Calculated properties

At the r2SCAN ΔSCF on r2SCAN+rVV10 geometries level, a Hf atom (in C6H17HfN3; bonded to 3 N and C, and to 2 O of the surface) of the adsorbed product of the step O-Hf(NMe2)3* + O → O-Hf(NMe2)2(NMeCH2)* + OH (earlier: Hf(NMe2)4 binds at O-H and loses NMe2 as HNMe2) on hydroxylated monoclinic HfO2(-111), with 2.3 terminal OH and 2.3 bridging OH per nm² (coverage 0.76 per nm²) (remark: not checked against measurements; the product may have lower forms; less sure for a transition metal in a compound) shows a Hf 4f7/2 BE shift vs. Hf coordinated by 4 N in a free TDMAH molecule of 0.39 eV, an initial-state core-level binding-energy shift of Hf 4f7/2 relative to Hf bonded to 4 N in TDMAH gas of 1.34 eV and a ΔEFS, final-state Hf 4f7/2 shift relative to Hf with 4 N neighbors in free Hf[N(CH3)2]4 of -0.95 eV.